Simulation summary

At the PBEsol level, Bi2O2S3Sr2 (C2/m, no. 12) shows a heat of formation of -1.59 eV atom⁻¹. According to PBEsol, GaLaRh (C2/m, no. 12) has a heat of formation of -0.75 eV atom⁻¹.